DFT results

Task: estimate the DFT-r2SCAN result for interstitial Au in monoclinic IrN2 (iridium pernitride) (P21/c).
Answer: relaxation volume of one Au interstitial 27.2 Å^3 and difference in total cell magnetic moment (with minus without one interstitial Au atom) 0.85 μ_B